We ran r2SCAN+rVV10 on non-crystalline Si$_{0.9}$Ca$_{0.1}$O$_{1.9}$ (remark: a learned potential made the glass; the cells have voids) and found that its harmonic vibrational heat capacity per unit mass at 100 K is 0.268 kJ/(kg K), its harmonic vibrational heat capacity per unit mass at 150 K is 0.417 kJ/(kg K), its harmonic vibrational heat capacity per unit mass at 200 K is 0.542 kJ/(kg K), its harmonic vibrational heat capacity per unit mass at 250 K is 0.645 kJ/(kg K), its harmonic vibrational heat capacity per unit mass at 300 K is 0.732 kJ/(kg K) and its harmonic vibrational heat capacity per unit mass at 400 K is 0.865 kJ/(kg K). We ran r2SCAN+rVV10 on non-crystalline Al$_{0.55}$Y$_{0.4}$Zr$_{0.05}$O$_{1.525}$ (remark: a learned potential made the glass) and found that its electronic dielectric constant is 3.36 and its static dielectric constant is 13.9. We ran r2SCAN+rVV10 on non-crystalline Si$_{0.66}$Ca$_{0.34}$O$_x$N$_y$ (N/(N+O) = 0.07) (remark: a learned potential made the glass; this method failed its lab check; its conductivities tend to be low) and found that its thermal conductivity at 100 K from Allen-Feldman theory is 0.438 W m⁻¹ K⁻¹, its thermal conductivity at 150 K from Allen-Feldman theory is 0.595 W m⁻¹ K⁻¹, its thermal conductivity at 200 K from Allen-Feldman theory is 0.700 W m⁻¹ K⁻¹, its thermal conductivity at 250 K from Allen-Feldman theory is 0.773 W m⁻¹ K⁻¹, its thermal conductivity at 400 K from Allen-Feldman theory is 0.899 W m⁻¹ K⁻¹ and its thermal conductivity at 500 K from Allen-Feldman theory is 0.945 W m⁻¹ K⁻¹. When non-crystalline Ge$_{28}$Sb$_7$Si$_6$Te$_{59}$ is calculated with r2SCAN+rVV10 (remark: a learned potential made the glass), the harmonic vibrational heat capacity per unit mass at 500 K is 0.232 kJ/(kg K) and the harmonic vibrational heat capacity per unit mass at 600 K is 0.233 kJ/(kg K).